First-principles data

Q: What does DFT-PBE give for the LiAlS$_{2}$(11$\bar{2}$0) surface (R3m) (7.6 Å film)?
A: The mean distance to the nearest neighbour is 2.231 Å, the distance between the film's outermost nuclei is 6.594 Å and the shortest distance between two atoms is 2.116 Å.

Q: What does DFT-PBEsol give for the (001) surface of clinocervantite (SbO$_{2}$) (14.3 Å film) (remark: doubtful: the cells may differ in a second way, such as a distortion that only some of them made, so their differences needn't come from the stated change)?
A: The mean distance to the nearest neighbour is 2.012 Å and the shortest distance between two atoms is 1.968 Å.

Task: estimate the DFT-PBEsol result for the Fe$_{5}$Co(010) surface (Cmmm) (12.0 Å film).
Answer: mean distance to the nearest neighbour 2.406 Å, distance between the film's outermost nuclei 9.891 Å and shortest distance between two atoms 2.393 Å

Task: estimate the DFT-PBE result for the ScTaGe$_{4}$(110) surface (F222) (4.5 Å film).
Answer: mean distance to the nearest neighbour 2.578 Å, distance between the film's outermost nuclei 3.288 Å and shortest distance between two atoms 2.547 Å

Q: What does DFT-PBE give for the Ru$_{5}$Ni(100) surface (Pmn2$_{1}$) (6.8 Å film)?
A: The mean distance to the nearest neighbour is 2.525 Å, the distance between the film's outermost nuclei is 5.255 Å and the shortest distance between two atoms is 2.464 Å.

Q: What does DFT-PBE give for the CdTe(110) surface (9.4 Å film)?
A: The mean distance to the nearest neighbour is 2.816 Å, the distance between the film's outermost nuclei is 7.503 Å and the shortest distance between two atoms is 2.810 Å.

Task: estimate the DFT-PBEsol result for the HfZr(11$\bar{2}$0) surface (P$\bar{6}$m2) (7.9 Å film).
Answer: mean distance to the nearest neighbour 2.990 Å, distance between the film's outermost nuclei 6.075 Å and shortest distance between two atoms 2.966 Å

Q: What does DFT-PBEsol give for the (110) surface of TiTaGe2Si2 (F222) (6.3 Å film)?
A: The mean distance to the nearest neighbour is 2.463 Å, the distance between the film's outermost nuclei is 5.972 Å and the shortest distance between two atoms is 2.421 Å.

Q: What does DFT-PBEsol give for the HfTiGe$_{2}$(010) surface (P2$_{1}$/m) (5.7 Å film)?
A: The mean distance to the nearest neighbour is 2.569 Å, the distance between the film's outermost nuclei is 4.179 Å and the shortest distance between two atoms is 2.517 Å.

Task: estimate the DFT-r2SCAN result for the B20 CoSi(001) surface (11.0 Å film).
Answer: mean distance to the nearest neighbour 2.291 Å, distance between the film's outermost nuclei 9.475 Å and shortest distance between two atoms 2.269 Å

Q: What does DFT-r2SCAN give for the (110) surface of TiAu4 (I4/m) (4.6 Å film)?
A: The mean distance to the nearest neighbour is 2.724 Å, the distance between the film's outermost nuclei is 3.383 Å and the shortest distance between two atoms is 2.710 Å.

Task: estimate the DFT-PBEsol result for the L11 CoPt(11$\bar{2}$0) surface (R$\bar{3}$m) (8.0 Å film).
Answer: mean distance to the nearest neighbour 2.503 Å, distance between the film's outermost nuclei 6.623 Å and shortest distance between two atoms 2.414 Å

Task: estimate the DFT-r2SCAN result for the (001) surface of ThRu2B2 (Fddd) (10.0 Å film).
Answer: mean distance to the nearest neighbour 2.196 Å, distance between the film's outermost nuclei 9.395 Å and shortest distance between two atoms 1.967 Å

Task: estimate the DFT-PBE result for the Fe$_{2}$CoNi$_{3}$(100) surface (C2) (6.1 Å film).
Answer: mean distance to the nearest neighbour 2.449 Å, distance between the film's outermost nuclei 4.038 Å and shortest distance between two atoms 2.434 Å

Task: estimate the DFT-PBE result for the MnCo$_{2}$Au(110) surface (Pmm2) (8.6 Å film).
Answer: mean distance to the nearest neighbour 2.460 Å, distance between the film's outermost nuclei 6.687 Å and shortest distance between two atoms 2.319 Å

Q: What does DFT (LDA) give for the TiWC$_{2}$(11$\bar{2}$0) surface (R$\bar{3}$m) (4.5 Å film)?
A: The mean distance to the nearest neighbour is 2.068 Å, the distance between the film's outermost nuclei is 3.078 Å and the shortest distance between two atoms is 2.025 Å.

Q: What does DFT-PBE give for the TaTiSi$_{2}$(100) surface (Cmmm) (10.7 Å film)?
A: The mean distance to the nearest neighbour is 2.580 Å, the distance between the film's outermost nuclei is 9.049 Å and the shortest distance between two atoms is 2.534 Å.

Q: What does PBE+D3(BJ) give for a two-dimensional structure of HfPtSSe$_{3}$ (Pm) (1 layer)?
A: The mean distance to the nearest neighbour is 2.498 Å, the height between the outermost atoms is 3.294 Å, the lattice constant a is 3.670 Å and the lattice constant b is 6.050 Å.

Task: estimate the DFT-PBEsol result for the Hf$_{4}$CN(100) surface (Cmmm) (15.0 Å film).
Answer: mean distance to the nearest neighbour 2.217 Å, distance between the film's outermost nuclei 13.99 Å and shortest distance between two atoms 2.162 Å

Task: estimate the DFT-PBE result for the Li$_{2}$TaNbO$_{6}$(11$\bar{2}$0) surface (R$\bar{3}$) (10.4 Å film).
Answer: mean distance to the nearest neighbour 1.905 Å, distance between the film's outermost nuclei 10.15 Å and shortest distance between two atoms 1.776 Å

Task: estimate the DFT-PBE result for the (010) surface of PdNiTe4 (C2/m) (8.0 Å film).
Answer: mean distance to the nearest neighbour 2.564 Å, distance between the film's outermost nuclei 6.302 Å and shortest distance between two atoms 2.484 Å

Q: What does DFT-PBE give for the AlInO$_{3}$(11$\bar{2}$0) surface (R3c) (5.2 Å film)?
A: The mean distance to the nearest neighbour is 1.928 Å, the distance between the film's outermost nuclei is 4.379 Å and the shortest distance between two atoms is 1.846 Å.

Task: estimate the DFT-PBE result for the CsKF$_{2}$(110) surface (P4/mmm) (11.7 Å film).
Answer: mean distance to the nearest neighbour 2.775 Å, distance between the film's outermost nuclei 9.145 Å and shortest distance between two atoms 2.605 Å

Q: What does DFT-PBE give for the (11-20) surface of ZnSiN2 (R-3m) (4.3 Å film) (remark: doubtful: the cell's symmetry or starting geometry may have kept it from a lower structure)?
A: The mean distance to the nearest neighbour is 1.939 Å, the distance between the film's outermost nuclei is 3.070 Å and the shortest distance between two atoms is 1.843 Å.

Task: estimate the DFT-PBEsol result for the (100) surface of PdNiGe2 (Pmn21) (3.5 Å film).
Answer: mean distance to the nearest neighbour 2.441 Å, distance between the film's outermost nuclei 2.690 Å and shortest distance between two atoms 2.441 Å

Task: estimate the DFT-PBE result for the (100) surface of WP2 (C2/m) (7.4 Å film).
Answer: mean distance to the nearest neighbour 2.434 Å, distance between the film's outermost nuclei 5.802 Å and shortest distance between two atoms 2.286 Å

Task: estimate the PBE+D3(BJ) result for a two-dimensional structure of ScSbSe$_{2}$Te (R3m) (2 layers).
Answer: mean distance to the nearest neighbour 2.803 Å, height between the outermost atoms 16.40 Å and mean spacing of the layers 9.626 Å

Q: What does DFT-PBE give for the La$_{2}$Sb(100) surface (I4/mmm) (7.0 Å film)?
A: The mean distance to the nearest neighbour is 3.310 Å, the distance between the film's outermost nuclei is 5.870 Å and the shortest distance between two atoms is 3.265 Å.

Q: What does DFT-PBE give for the (001) surface of stishovite (SiO$_{2}$) (P4$_{2}$/mnm) (5.4 Å film)?
A: The mean distance to the nearest neighbour is 1.685 Å and the shortest distance between two atoms is 1.685 Å.

Q: What does PBE+D3(BJ) give for a two-dimensional structure of BiI$_{3}$ (P$\bar{3}$1m) (1 layer)?
A: The mean distance to the nearest neighbour is 3.098 Å, the height between the outermost atoms is 3.648 Å and the lattice constant a is 7.541 Å.

Task: estimate the DFT-PBEsol result for the wurtzite CdS(11$\bar{2}$0) surface (10.3 Å film).
Answer: mean distance to the nearest neighbour 2.484 Å, distance between the film's outermost nuclei 8.554 Å and shortest distance between two atoms 2.438 Å

Q: What does DFT-PBEsol give for the AgPAsI(110) surface (Pmm2) (5.5 Å film)?
A: The mean distance to the nearest neighbour is 2.409 Å, the distance between the film's outermost nuclei is 3.302 Å and the shortest distance between two atoms is 2.183 Å.